First-principles data

When a Zn atom (bonded to 4 O; 2.98 Å from the defect) at an O vacancy (charge +2; the missing O was bonded to 2 Ga and 1 Zn; nearest metals Ga at 2.1 Å, Zn at 2.2 Å, Ga at 2.6 Å, Zn at 3.0 Å and In at 3.2 Å) in amorphous-phase InGaZnO4 is calculated with HSE06 on r2SCAN geometries (remark: such values missed their lab check; a learned potential made the glass; the sign means little, as η is near 1), the C_Q(⁶⁷Zn) is -28.3 MHz.
When a Zn atom (bonded to 4 O; 3.95 Å from the defect) at interstitial H (charge +1; as a hydroxyl; nearest metals Zn at 2.4 Å, Zn at 2.5 Å, Zn at 2.6 Å, In at 2.7 Å and Zn at 2.8 Å) in amorphous In-Zn oxide (In:Zn = 1:3) is calculated with HSE06 on r2SCAN geometries (remark: such values missed their lab check; a learned potential made the glass; includes a lasting rearrangement of the glass), the C_Q(⁶⁷Zn) is -13.5 MHz.
When a Zn atom (bonded to 4 O; 2.66 Å from the defect) at interstitial H (charge -1; as a hydroxyl; nearest metals Zn at 2.7 Å, In at 2.7 Å, In at 2.8 Å, Zn at 2.8 Å and In at 3.0 Å) in amorphous ternary oxide containing indium and zinc in a mole ratio of 1 to 1 is calculated with HSE06 on r2SCAN geometries (remark: such values missed their lab check; a learned potential made the glass; it may ionize in a larger cell; metals trap two of the electrons, and in HSE06 such forms are almost never as stable as charge +1; includes a lasting rearrangement of the glass; the sign means little, as η is near 1), the C_Q(⁶⁷Zn) is 26.8 MHz.
We ran HSE06 on r2SCAN geometries on a Zn atom (bonded to 4 O; to 5 O without the defect; 2.53 Å from the defect) at an O vacancy (charge 0; the missing O was bonded to 2 Ga and 2 Zn; nearest metals Ga at 1.4 Å, Ga at 1.6 Å, Zn at 2.1 Å, Zn at 2.5 Å and Zn at 3.3 Å) in a-In–Ga–Zn–O with cation ratio In:Ga:Zn = 1:3:6 (remark: such values missed their lab check; a learned potential made the glass) and found that its C_Q(⁶⁷Zn) is 39.3 MHz.